Computed values

Task: estimate the HSE06 ΔSCF on r2SCAN geometries result for a Zn atom (neighbours O at 1.98, 2.07, 2.12 and 2.17 Å; H at 1.73 Å; nearest metal Zn at 2.78 Å; 1.73 Å from the defect) at interstitial H (charge -1; as H on metal; nearest metals Zn at 1.7 Å, In at 1.9 Å, Zn at 2.6 Å, Ga at 2.8 Å and Ga at 3.0 Å) in amorphous InGaZnO4 (cooled at 270 K/ps) (remark: not checked against measurements; a learned potential made the glass; usually not the lowest form at this charge; without the cell's charged background, about 0.2 eV higher per unit of positive charge).
Answer: core-level Zn 2p binding-energy shift (relative to its element's mean in the defect-free film) 0.17 eV